When single-layer CuInP2S6 with the CuInP2S6 structure (biaxial strain ε = -4%, uniform polarization switching, fixed cell) is calculated with LDA (remark: not checked against measurements), the switching barrier is 63.46 meV per 10-atom cell.